Calculated properties

Formula	System	Functional	Result
gaseous MoF(OH)⁺	cation of: fluoro(hydroxo)molybdenum	ωB97M-V//ωB97X-D3(BJ)	spin multiplicity of the ground state 4
gaseous SnH2	-	ωB97M-V//PBE0-D3(BJ)	ground-state spin multiplicity 1
gaseous Ti(NMe2)(OH)⁻	anion of: (dimethylamido)(hydroxo)titanium	ωB97M-V//ωB97X-D3(BJ)	spin multiplicity of the ground state 2
gaseous Ir(CNMe)⁺	cation of: (methyl isocyanide)iridium	ωB97M-V//ωB97X-D3(BJ)	spin multiplicity of the ground state 3
gaseous CuF(dmap)⁻	anion of: (1-dimethylamino-2-propoxo)fluorocopper	ωB97M-V//ωB97X-D3(BJ)	spin multiplicity of the ground state 1
gaseous MoCpCl(CO)2	-	ωB97M-V//ωB97X-D3(BJ)	ground-state spin multiplicity 1
gaseous Co(MeCp)	name: (methylcyclopentadienyl)cobalt	ωB97M-V//ωB97X-D3(BJ)	spin multiplicity of the ground state 3
gaseous BiO	name: bismuth monoxide	ωB97M-V//ωB97X-D3(BJ)	spin multiplicity of the ground state 2
gaseous AlMe(OSiH3)⁻	anion of: methyl(siloxo)aluminium	ωB97M-V//ωB97X-D3(BJ)	spin multiplicity of the ground state 1
gaseous Ir(thd)(chd)	chd: 1,3-cyclohexadiene, thd: 2,2,6,6-tetramethyl-3,5-heptanedionato	ωB97M-V//PBE0-D3(BJ)	ground-state spin multiplicity 1
gaseous SnMe(NH2)2⁺	cation of: diamido(methyl)tin	ωB97M-V//ωB97X-D3(BJ)	spin multiplicity of the ground state 1
gaseous PdOF	name: fluorooxopalladium	ωB97M-V//ωB97X-D3(BJ)	spin multiplicity of the ground state 4